{"formula": "Sr2CdFeO4", "sg": "I4/mmm", "case": "-1.6% biaxial strain in the (100) plane", "xc": "DFT-PBEsol", "average volume per atom [Å³ per atom]": 13.8}
{"formula": "Ta2O5", "sg": "Pmmn", "case": "-1% biaxial strain in the (100) plane", "observed": "unstrained Ta2O5 (α, tetragonal): density = 8.37 g/cm³", "xc": "DFT-PBEsol", "unit cell dimension a [Å]": 3.872, "unit cell dimension b [Å]": 12.88, "c-axis length [Å]": 3.828, "ρ [g/cm^3]": 7.684, "average nearest-neighbor distance [Å]": 1.929, "shortest Ta–X distance (X in the first shell) [Å]": 1.896}
{"formula": "tetragonal ordered Zn0.5Hg0.5I2", "sg": "P-4m2", "case": "uniaxially strained by -2.4% along [100]", "xc": "LDA (VWN)", "theoretical band gap [eV]": 1.31}
{"formula": "NbRh3", "sg": "Pm-3m", "xc": "DFT-r2SCAN", "remark": "without LO-TO splitting", "highest-frequency Γ mode without LO–TO splitting [cm-1]": 218}